Calculated properties

DFT-r2SCAN run on a-InGaZnO4 (cooling rate 3 K/ps), O atom (bonded to 1 In, 1 Ga and 2 Zn; to 1 In, 1 Ga and 1 Zn without the defect; 3.11 Å from the defect) at an O vacancy holding two H (charge 0; as two H on metals; the missing O was bonded to 1 In, 1 Ga and 1 Zn; nearest metals Zn at 2.1 Å, In at 2.1 Å, Zn at 2.7 Å, Ga at 3.0 Å and Ga at 3.1 Å) (remark: not checked against measurements; a learned potential made the glass; with the core hole its sign may differ) finished: initial-state contribution to the O 1s binding energy shift from the average over O atoms in the defect-free film = 0.11 eV, O 1s BE shift (initial state only, same atom, defective minus pristine) = -0.16 eV